{"formula": "HfZrO4 (hafnium zirconate)", "sg": "#7", "case": "(Y_Zr–W_Hf) defect complex, polar orthorhombic phase, Hf and Zr in alternate (001) planes, charge -1, spin 1, about C1 symmetry, nucleus: Y with 8 O at 2.18 to 3.06 Å, part of the defect, 3.74 Å from the atom with the most spin", "xc": "PBEsol on HSE06 geometries", "remark": "hardly checked against measurements for such a metal; the isotropic part lacks core polarization", "⁸⁹Y isotropic hyperfine coupling constant [MHz]": -0.42, "anisotropic ⁸⁹Y hyperfine parameter b (A∥ = a + 2b) [MHz]": -0.11}
{"formula": "zb ZnO with 4.17% anion substitution by S", "case": "unstrained Zn48O46S2 supercell", "xc": "PBEsol", "remark": "not checked against measurements", "a lattice parameter [Å]": 4.579}